Calculated properties

With r2SCAN+U, of the electrons alone, at long wavelengths, we obtain for WO3 (I41md) an optical birefringence of 0.086 and an optical index n of 2.067. Measurements on WO3 (P21/c) find a size of the birefringence of 0.42 (single crystal, 298 K, maximum birefringence, modified Chaulnes method) and a refractive index of 2.3.
With r2SCAN, of the electrons alone, at long wavelengths, we obtain for Hf2O(SO4)3 (R-3c) an optical birefringence of 0.025 and an optical index n of 1.703.
Calculations on CaCdTi2O6 (P21/m) with r2SCANh, of the electrons alone, at long wavelengths yield an optical birefringence of 0.053 and an optical index n of 2.358.
With r2SCAN, of the electrons alone, at long wavelengths, we obtain for Ba3Be4Si4B4O21 (Pmn21) an optical birefringence of 0.011 and an optical index n of 1.731.
With r2SCANh, of the electrons alone, at long wavelengths, we obtain for Ga2Se5 (C2) an optical birefringence of 0.604 and an optical index n of 2.512.
With r2SCANh, of the electrons alone, at long wavelengths, we obtain for LiNb(BO3)2 (R-3) an optical birefringence of 0.242 and an optical index n of 1.913.
With r2SCAN, of the electrons alone, at long wavelengths, we obtain for Na5(CN2)2(N3) (I4/mmm) an optical birefringence of 0.031 and an optical index n of 1.643.
With HSE06, on the structure from r2SCAN+U, of the electrons alone, at long wavelengths, we obtain for NiTa2O6 (P321) an optical birefringence of 0.042 and an optical index n of 2.209.
With r2SCAN, of the electrons alone, at long wavelengths, we obtain for InSi2P (Pmn21) an optical birefringence of 0.171 and an optical index n of 3.335.
With r2SCAN, of the electrons alone, at long wavelengths, we obtain for Bi2O2(TeO3) (C2) an optical birefringence of 0.093 and an optical index n of 2.302. When Bi2O2(TeO3) (smirnite, Aem2) is measured, the refractive index is 2.46 (at 589 nm, greatest principal value).
With PBEsol+U, of the electrons alone, at long wavelengths, we obtain for KBa7Fe2Ti3Nb3O24 (R3m) an optical birefringence of 0.031 and an optical index n of 2.480.
With r2SCAN, of the electrons alone, at long wavelengths, we obtain for LiCuAl7O14H5 (R3m) an optical birefringence of 0.030 and an optical index n of 1.812.
With r2SCAN, of the electrons alone, at long wavelengths, we obtain for Al2N3H3 (Cmc21) an optical birefringence of 0.034 and an optical index n of 1.836.
With r2SCAN, of the electrons alone, at long wavelengths, we obtain for KMg3AlSi3O10(OH)2 (P1) an optical birefringence of 0.038 and an optical index n of 1.573. As measured, KMg3AlSi3O10(OH)2 (phlogopite, C2/m) has a refractive index of 1.56 (at 589 nm, mineral). As measured, KMg3AlSi3O10(OH)2 (phlogopite, C2/m) has a size of the birefringence of 0.044.
Calculations on Zr2TiO6 (Pbcn) with r2SCAN, of the electrons alone, at long wavelengths yield an optical birefringence of 0.171 and an optical index n of 2.328.
Calculations on K3As4OBr2Cl4F7 (P1) with HSE06, of the electrons alone, at long wavelengths yield an optical birefringence of 0.286 and an optical index n of 1.551.
Calculations on Li2TiS3 (P-1) with r2SCAN, of the electrons alone, at long wavelengths yield an optical birefringence of 0.674 and an optical index n of 2.990.
Calculations on MgAl2SiAs4 (Pc) with r2SCANh, of the electrons alone, at long wavelengths yield an optical birefringence of 0.050 and an optical index n of 2.841.
Calculations on CuBe3GaO5 (P3m1) with r2SCAN, of the electrons alone, at long wavelengths yield an optical birefringence of 0.242 and an optical index n of 2.065.
Calculations on LiHfO(AsO4) (Pnma) with r2SCANh, of the electrons alone, at long wavelengths yield an optical birefringence of 0.113 and an optical index n of 1.795.
Calculations on CsSbO3 (C2/m) with PBE0, of the electrons alone, at long wavelengths yield an optical birefringence of 0.069 and an optical index n of 1.799.
Calculations on LaAgTi2O6 (R32) with r2SCANh, of the electrons alone, at long wavelengths yield an optical birefringence of 0.028 and an optical index n of 2.455.
Calculations on TiWO5 (P4/n) with r2SCAN+U, of the electrons alone, at long wavelengths yield an optical birefringence of 0.056 and an optical index n of 2.012.
With r2SCAN, of the electrons alone, at long wavelengths, we obtain for BiAsO3 (Pnn2) an optical birefringence of 0.113 and an optical index n of 2.173.